Simulation summary

Calculations on BaHgO2 (P6322) with r2SCAN yield a m_e* (DOS) of 0.60 mₑ, an electron effective density of states (Nc) at room temperature of 1.2e+19 cm⁻³, an E_CB2 − E_CB1 of 0.26 eV, an effective mass (holes) of 2.5 mₑ, a m*_DOS,h of 4.4 mₑ and a N_V (300 K) of 2.4e+20 cm⁻³.
With r²SCAN+rVV10, we obtain for La4SnBiSe2 (P2/m) a G-modulus of 33.6 GPa, an elastic modulus (E) of 84.8 GPa, a Poisson ratio of 0.26, a D_calc of 6.73 g/cc, a B of 59.7 GPa and an A^U of 1.6.
Calculations on Co3Ga2Ge (Cmmm) with r2SCAN yield a N(E_F) of 0.34 per eV per atom.
Calculations on Mg3AgZn2 (Cmmm) with r2SCAN yield a volume per atom of 17.6 Å³ per atom.
With r2SCAN, we obtain for Zr2AuSb3 (P-4m2) an unscreened free-electron (Drude) plasma energy of 4.07 eV, a lowest unscreened intraband plasma energy over electric-field directions of 2.01 eV, a lowest-energy plasmon of 16.00 eV, an α_s (opaque sample) of 47 %, a luminous transmittance T_lum for a 10 nm thin film of 31 % and a bandwidth of hyperbolic dispersion of 0.00 eV.
With r2SCAN, we obtain for Ac2Zn6Si3 (P-62m) an average Bader charge of Ac of 1.57 e, an average Bader charge of Zn of -0.03 e and an average Bader charge of Si of -0.99 e.
With r2SCAN, we obtain for TbAs (Fm-3m) an imaginary part of the interband dielectric function at 0.5 eV of 1.3, an imaginary part of the interband dielectric function at 0.75 eV of 2.2, an imaginary part of the interband dielectric function at 1 eV of 9.6, an imaginary part of the interband dielectric function at 1.25 eV of 11, an imaginary part of the interband dielectric function at 1.5 eV of 13 and an imaginary part of the interband dielectric function at 2 eV of 10.
With r2SCAN, we obtain for Ta2NiAs (Amm2) an enthalpy of formation of -0.43 eV atom⁻¹.